Compound & Space group & Case & Theory & Remark & Result \\
\hline
PNBrCl & Cm & superlattice, 1/1 stacking & HSE06+D3 & - & hole eff. mass (directional harmonic avg.) 2.478 m_0 \\
BaSnN$_2$ & I$\bar{4}$2d & - & GLLB-SC & - & hole eff. mass (directional harmonic avg.) 1.569 m_0 \\
BaSrCd$_2$Bi$_2$H$_2$ & P4mm & superlattice, 1/1 stacking & r2SCAN+D4 & - & hole eff. mass (directional harmonic avg.) 0.253 m_0; median photon energy hν for optical transitions 3.065 eV \\
CsRb3Pt2Sb4 & Amm2 & - & PBEsol & doubtful & hole eff. mass (directional harmonic avg.) 2.073 m_0 \\
Ag$_2$ScInS$_4$ & P222$_1$ & superlattice, 2/2 stacking & r2SCAN & doubtful & hole eff. mass (directional harmonic avg.) 1.996 m_0 \\
Ag$_2$AlGaS$_4$ & I$\bar{4}$ & superlattice, 1/1 stacking & EV93 & - & hole eff. mass (directional harmonic avg.) 0.940 m_0 \\
3R-silver aluminum oxide & - & - & HISS & doubtful & hole eff. mass (directional harmonic avg.) 1.054 m_0 \\
Mg2Zn2S2SeTe & Pm & 2 + 2 superlattice & r2SCAN & - & hole eff. mass (directional harmonic avg.) 0.577 m_0 \\